First-principles data

Ca4As3 [I-43d, No. 220] (no spin) was studied in DFT (PBE), where its formation enthalpy equals -1.13 eV atom⁻¹.